Computed values

the surface reaction cyclo[C(CH3)CH2CH2CH2CH](ads) → cyclo[C(CH3)CH2CH2CHCH](ads) + H(ads) on Ru(0001) was studied in rev-vdW-DF2 (remark: this method missed its lab check), where its barrier height from the adsorbed reactant to the transition state equals 0.25 eV and its transition-state energy referenced to the vapour-phase reactant equals -1.27 eV. SiBr3CH3* → SiBr3* + CH3* on the Si-terminated (10-11) surface of hexagonal MoSi2 was studied in optB88-vdW//rev-vdW-DF2 (remark: the same calculation in rev-vdW-DF2 missed its lab check), where its barrier height from the adsorbed reactant to the transition state equals 1.82 eV and its transition-state energy referenced to the vapour-phase reactant equals 1.15 eV. Within RPBE//rev-vdW-DF2, the reaction Ru(tmm)(CO)2* → Ru(tmm)(CO)* + CO* on Al-terminated RuAl(100) (tmm: trimethylenemethane) (remark: a bond is so stretched that an adsorbate may be little more than its pieces; the barrier may be far too high, as the path may not begin at the reactant's lowest pose) is found to have a barrier height from the adsorbed reactant to the transition state of 1.56 eV. the decomposition of chemisorbed or physisorbed Ti(CH3)Cl to surface-bound Ti(CH3) and Cl on N/Ti-terminated TiN(100) was studied in rev-vdW-DF2 (remark: this method missed its lab check; the top lies below the separated reactants or products), where its barrier height from the adsorbed reactant to the transition state equals 1.54 eV. Within optB88-vdW//rev-vdW-DF2, the decomposition of adsorbed Zn(C2H5)(hfac) to adsorbed Zn(C2H5) and adsorbed hfac on Rh(111) (hfac: hexafluoroacetylacetonate) (remark: the same calculation in rev-vdW-DF2 missed its lab check) is found to have a barrier height from the adsorbed reactant to the transition state of 0.19 eV and a transition-state energy referenced to the vapour-phase reactant of -2.47 eV. the decomposition of chemisorbed or physisorbed Al(CH3)ClF to surface-bound Al(CH3)F and Cl on Al/Rh-terminated RhAl(110) was studied in RPBE//rev-vdW-DF2, where its barrier height from the adsorbed reactant to the transition state equals 0.20 eV and its transition-state energy referenced to the vapour-phase reactant equals -0.78 eV. Within r²SCAN+rVV10//rev-vdW-DF2, CC(O)CCO_ad → 2 CCO_ad on Mo(321) (remark: the same calculation in rev-vdW-DF2 missed its lab check) is found to have a barrier height from the adsorbed reactant to the transition state of 1.15 eV. Within rev-vdW-DF2, SiICH3* dissociation to CH3* + SiI* on Si-terminated TiSi2 (C54) (111) (remark: this method missed its lab check) is found to have a barrier height from the adsorbed reactant to the transition state of 1.31 eV. Within RPBE//rev-vdW-DF2, SiH3SiH* → SiH3* + SiH* on Si-terminated RhSi(011) (MnP type, lattice parameters b < a < c) is found to have a barrier height from the adsorbed reactant to the transition state of 0.65 eV. the decomposition of adsorbed SiH2I2 to adsorbed SiHI2 and adsorbed H on silicon-terminated CoSi2(111) with 16.1 preadsorbed silicon atoms per square nanometer (in-plane cell area 1.12 nm²) was studied in RPBE//rev-vdW-DF2 (remark: the reactant is unbound in this method, so this means little), where its barrier height from the adsorbed reactant to the transition state equals 0.59 eV. Within optB88-vdW//rev-vdW-DF2, N2* → 2 N* on Al/Sc-terminated Al3Sc(111) (remark: the same calculation in rev-vdW-DF2 missed its lab check) is found to have a barrier height from the adsorbed reactant to the transition state of 0.28 eV and a transition-state energy referenced to the vapour-phase reactant of -0.79 eV. the decomposition of chemisorbed or physisorbed CH3N(CH)CH2CH2N(CH3)CH3 to surface-bound CH3N(C)CH2CH2N(CH3)CH3 and H on Al/Ni-terminated NiAl(110) was studied in RPBE//rev-vdW-DF2, where its barrier height from the adsorbed reactant to the transition state equals 0.54 eV. Within optB88-vdW//rev-vdW-DF2, the reaction Al(CH3CH(CH2)CH3)(N(CH3)2)* → Al(N(CH3)2)* + CH3CH(CH2)CH3* on Al-terminated Al3Ta(110) (remark: the same calculation in rev-vdW-DF2 missed its lab check) is found to have a barrier height from the adsorbed reactant to the transition state of 1.03 eV. Within optB88-vdW//rev-vdW-DF2, the decomposition of chemisorbed or physisorbed HCO to surface-bound CH and O on Co/Si-terminated CoSi(100) (remark: the same calculation in rev-vdW-DF2 missed its lab check) is found to have a barrier height from the adsorbed reactant to the transition state of 0.85 eV. Within r²SCAN+rVV10//rev-vdW-DF2, the reaction NH* → H* + N* on N-terminated ε-TaN(10-11) (remark: the same calculation in rev-vdW-DF2 missed its lab check) is found to have a barrier height from the adsorbed reactant to the transition state of 1.64 eV. the reaction cyclo[CH(SiCl2)CHCHCHCH]* → cyclo[CH(SiCl)CHCHCHCH]* + Cl* on Ni/Si-terminated NiSi(010) (axes b < a < c) was studied in r²SCAN+rVV10//rev-vdW-DF2 (remark: the same calculation in rev-vdW-DF2 missed its lab check; the saddle has no imaginary mode on a rigid slab), where its barrier height from the adsorbed reactant to the transition state equals 0.39 eV. Within RPBE//rev-vdW-DF2, the reaction CH* → C* + H* on Si-terminated ZrSi2(021) (axes c < a < b) is found to have a barrier height from the adsorbed reactant to the transition state of 1.65 eV. Within RPBE//rev-vdW-DF2, SiI3_ads → SiI2_ads + I_ads on silicon-terminated NbSi2(10-12) is found to have a barrier height from the adsorbed reactant to the transition state of 0.09 eV. Within rev-vdW-DF2, the decomposition of chemisorbed or physisorbed CH3NH2 to surface-bound CH3NH and H on Al/Ir-terminated IrAl(110) (remark: this method missed its lab check) is found to have a barrier height from the adsorbed reactant to the transition state of 1.02 eV and a transition-state energy referenced to the vapour-phase reactant of -0.12 eV. the reaction CH3OH* → CH3O* + H* on Ir(111) precovered with 13.6 F per nm² (1.03 nm² cell) was studied in r²SCAN+rVV10//rev-vdW-DF2 (remark: the same calculation in rev-vdW-DF2 missed its lab check on clean surfaces' barriers), where its barrier height from the adsorbed reactant to the transition state equals 1.91 eV, its reverse barrier referenced to the products adsorbed separately equals 0.65 eV and its ΔE_TS relative to the clean surface (gas-phase reference for both) equals -0.28 eV. the surface reaction H2(ads) → 2 H(ads) on Si-terminated WSi2(112) (tetragonal phase) was studied in r²SCAN+rVV10//rev-vdW-DF2 (remark: the same calculation in rev-vdW-DF2 missed its lab check), where its barrier height from the adsorbed reactant to the transition state equals 0.60 eV and its transition-state energy referenced to the vapour-phase reactant equals 0.55 eV. the reaction Mo(NH2)Br* → Mo(NH2)* + Br* on Mo/N-terminated β-Mo2N(001) was studied in RPBE//rev-vdW-DF2 (remark: the program warned about an electronic state; the top lies below the separated reactants or products), where its barrier height from the adsorbed reactant to the transition state equals 0.67 eV. Within RPBE//rev-vdW-DF2, C2H5(a) → CH3(a) + CH2(a) at the Si-terminated Mo5Si3(110) surface is found to have a barrier height from the adsorbed reactant to the transition state of 2.52 eV. Within r²SCAN+rVV10//rev-vdW-DF2, SiHCl2_ads → SiCl2_ads + H_ads on silicon-terminated Mo3Si(110) (remark: the same calculation in rev-vdW-DF2 missed its lab check) is found to have a barrier height from the adsorbed reactant to the transition state of 0.36 eV. CH3CCH_ads → CH2CCH_ads + H_ads on silicon-terminated TaSi2(10-12) was studied in r²SCAN+rVV10//rev-vdW-DF2 (remark: the same calculation in rev-vdW-DF2 missed its lab check), where its barrier height from the adsorbed reactant to the transition state equals 0.71 eV and its transition-state energy referenced to the vapour-phase reactant equals -2.00 eV. Within rev-vdW-DF2, the reaction acac* → CH3C(O)CHC(CH2)O* + H* on Al-terminated θ-CuAl2(001) (acac: acetylacetonate) (remark: this method missed its lab check; the surface itself rearranges) is found to have a barrier height from the adsorbed reactant to the transition state of 1.12 eV. Within rev-vdW-DF2, the reaction Pt(MeCp)* → Pt* + (MeCp)* on Pt(111) (remark: this method missed its lab check) is found to have a barrier height from the adsorbed reactant to the transition state of 0.60 eV. the reaction SiHCl3* → SiHCl2* + Cl* on Ru/Si-terminated CsCl-type RuSi(110) was studied in RPBE//rev-vdW-DF2 (remark: it probably has a faster way to split; DFT didn't follow the whole path; the reactant is unbound in this method, so this means little), where its barrier height from the adsorbed reactant to the transition state equals 0.96 eV.